When AuTa₃ (P4/nmm, #129) is calculated with r2SCAN meta-GGA, the Wulff-shape surface energy Σγ_hkl A_hkl/ΣA_hkl is 2.19 J m-2, the area fraction of the dominant facet family in the Wulff shape is 27 %, the degree of flatness of the equilibrium particle shape is 1.3, the elongation of the crystal's equilibrium form is 1, the equilibrium morphology sphericity is 0.93 and the formation energy of a 5 nm nanoparticle is 0.210 eV/atom.
When HfN₂Sn (R3m, #160) is calculated with r2SCAN meta-GGA, the V/N is 16.1 A^3/atom.
We ran r2SCAN+rVV10 on GdHg₈P₁₅ (P3m1, #156) (remark: the magnetic order is undecided) and found that its net spin moment is 0.29 μB per atom.
We ran r2SCAN+rVV10 on Cu₅₇S₈ (P4mm, #99) and found that its V/N is 12.7 A^3/atom.
We ran r2SCAN+U on Mg₁₃Ni₄O₁₈V (P4/nmm, #129) and found that its V/N is 9.3 A^3/atom.
When the rock salt CNb (100) surface (sites: 1) is calculated with RPA, on RPBE's structures, the ΔE_H* (RPA) is 0.54 eV.
We ran r2SCAN+rVV10 on BiO₄Sr₂ (Pbam, #55) and found that its mass density is 6.65 g cm⁻³, its E_compound − E_competing phases is 33 meV/atom, its E_coh per atom is 4.87 eV/atom and its D(EF) is 0.29 per eV per atom.
We ran r2SCAN meta-GGA on the NbO₄Ru (111̄) surface (P2₁/c, #14) and found that its surface energy is 1.28 J m-2.